compound	case	functional	mean length of its Si-Si bonds to the surface (before the kick) [Å]	Si-F bond length within the group (before the kick) [Å]	total Bader charge of the group (before the kick) [e]
F-terminated Si(100)-(2×1) (one F per dimer atom)	recoil ejection of SiF from the surface, kick 25° from the outward normal at a random open azimuth to the group SiF as a whole, which has 3 Si-Si bonds to the surface and whose Si lies 1.51 Å below the highest atom, 1.18 nm² cell at 0 K	r2SCAN meta-GGA	2.37	1.61	-0.03